Simulation summary

Task: estimate the RPBE//r²SCAN+rVV10 result for the reaction Ba(NH3)* + NH3(g) → Ba(NH3)2* at a top Ba atom (originally bonded to 7 F) on BaF2(111) (1.48 nm² slab cell) (remark: not checked against measurements).
Answer: ΔE_uptake of the ligand 0.06 eV

Q: What does r²SCAN+rVV10 give for the reaction HfCl* + F* + HCl(g) → HfCl2* + HF(g) at a top Hf atom (originally bonded to 6 F) on HfF4(-111) (1.78 nm² cell) (remark: not checked against measurements)?
A: The ΔE_uptake of the ligand is 0.22 eV.

Q: What does r²SCAN+rVV10 give for the reaction Hf(SCH3)2* + F* + CH3SH(g) → Hf(SCH3)3* + HF(g) at a top Hf atom (originally bonded to 6 F; already out on the surface, 6.3 Å from its lattice site) on fluorinated m-HfO2(-111), F areal density 18.3 × 10¹⁴ cm⁻² (reconstructed surface, 1.31 nm² cell) (remark: not checked against measurements; includes a rearrangement of the surface; the surface has many rebuilt forms, and lower ones may exist; the surface is metastable, as it has a lower form)?
A: The ΔE_uptake of the ligand is 0.83 eV.

Q: What does ωB97M-V//r²SCAN+rVV10 give for the reaction Mn(CH3COO)* + Cl* + CH3COOH(g) → Mn(CH3COO)2* + HCl(g) at a top Mn atom (originally bonded to 5 Cl) on MnCl2(10-14) (1.58 nm² cell) (remark: not checked against measurements)?
A: The ΔE_uptake of the ligand is 0.13 eV.

Task: estimate the ωB97M-V//r²SCAN+rVV10 result for the reaction Ga(dmae)2* + F* + Hdmae(g) → Ga(dmae)3* + HF(g) (dmae = 2-dimethylaminoethoxide) at a top Ga atom (originally bonded to 3 F and 2 O) on fluorine-passivated β-Ga2O3(010) with 11.6 fluorine atoms per nm² (1.37 nm² slab cell) (remark: not checked against measurements; a state may be metastable; crowded by its periodic images; the surface is metastable, as it has a lower form).
Answer: ΔE_uptake of the ligand -0.47 eV

Task: estimate the r²SCAN+rVV10 result for the reaction Hf(C2H5)2* + F* + Zn(C2H5)2(g) → Hf(C2H5)3* + ZnF(C2H5)(g) at a top Hf atom (originally bonded to 6 F) on amorphous HfOF2 (1.39 nm² cell) (remark: not checked against measurements; one site of one small amorphous model).
Answer: ΔE_uptake of the ligand 1.61 eV

Q: What does RPBE//r²SCAN+rVV10 give for the reaction Ga(C2H5)* + F* + Zn(C2H5)2(g) → Ga(C2H5)2* + ZnF(C2H5)(g) at the added Ga atom (originally bonded to 6 F) on GaF3(01-12) slab with one more GaF3 unit (2.01 nm² slab cell) (remark: not checked against measurements)?
A: The ΔE_uptake of the ligand is -0.42 eV.

Task: estimate the HSE06-D3(BJ)//r²SCAN+rVV10 result for the reaction Sn(PEt3)* + PEt3(g) → Sn(PEt3)2* at a top Sn atom (originally bonded to 6 F) on SnF4(001) (1.65 nm² cell) (remark: not checked against measurements; a state may be metastable).
Answer: ΔE_uptake of the ligand 0.24 eV

Q: What does r²SCAN+rVV10 give for the reaction La* + Cl* + HCOOH(g) → La(HCOO)* + HCl(g) at a top La atom (originally bonded to 8 Cl) on LaCl3(10-10) (1.96 nm² slab cell) (remark: not checked against measurements)?
A: The ΔE_uptake of the ligand is -0.33 eV.

Task: estimate the rev-vdW-DF2//r²SCAN+rVV10 result for the reaction Ni(Me2amd)* + Cl* + H(Me2amd)(g) → Ni(Me2amd)2* + HCl(g) (Me2amd = N,N'-dimethylacetamidinate) at the added Ni atom (originally bonded to 4 Cl) on NiCl2(10-14) with one added NiCl2 unit (1.44 nm² cell) (remark: not checked against measurements; another spin state is close in energy; its electronic state is in doubt).
Answer: ΔE_uptake of the ligand -0.72 eV

Q: What does r²SCAN+rVV10 give for the reaction Y(tfac)2* + Htfac(g) → Y(tfac)3* + H* (on O) (tfac = trifluoroacetylacetonate) at a top Y atom (originally bonded to 5 O) on clean (111) surface of bixbyite Y2O3 (1.94 nm² slab cell) (remark: not checked against measurements; a state may be metastable)?
A: The ΔE_uptake of the ligand is -2.37 eV.

Q: What does r²SCAN+rVV10 give for the reaction Sc(dmae)2* + F* + Hdmae(g) → Sc(dmae)3* + HF(g) (dmae = 2-dimethylaminoethoxide) at a top Sc atom (originally bonded to 5 F) on (100) ScF3 at the fivefold site (1.62 nm² slab cell) (remark: not checked against measurements; a state may be metastable; crowded by its periodic images; includes a rearrangement of the surface)?
A: The ΔE_uptake of the ligand is -0.42 eV.

Q: What does ωB97M-V//r²SCAN+rVV10 give for the reaction CaH* + F* + H2(g) → CaH2* + HF(g) at a top Ca atom (originally bonded to 7 F) on CaF2(111) (1.52 nm² slab cell) (remark: not checked against measurements)?
A: The ΔE_uptake of the ligand is 2.43 eV.

Q: What does HSE06-D3(BJ)//r²SCAN+rVV10 give for the reaction AlBr2* + F* + SiBr4(g) → AlBr3* + SiFBr3(g) at a top Al atom (originally bonded to 5 F) on α-AlF3(11-20) (1.39 nm² slab cell) (remark: not checked against measurements; a state may be metastable)?
A: The ΔE_uptake of the ligand is 0.03 eV.

Task: estimate the r²SCAN+rVV10 result for the reaction Zn(OCH3)* + F* + CH3OH(g) → Zn(OCH3)2* + HF(g) at the added Zn atom (originally bonded to 5 F) on ZnF2(110) slab with one more ZnF2 unit (1.65 nm² slab cell) (remark: not checked against measurements).
Answer: ΔE_uptake of the ligand 0.16 eV

Task: estimate the r²SCAN+rVV10 result for the reaction Cr(acac)2* + F* + Hacac(g) → Cr(acac)3* + HF(g) at a top Cr atom (originally bonded to 5 F) on (01-12) CrF3 at the fivefold site (1.27 nm² slab cell) (remark: not checked against measurements; a state may be metastable; crowded by its periodic images).
Answer: ΔE_uptake of the ligand 2.09 eV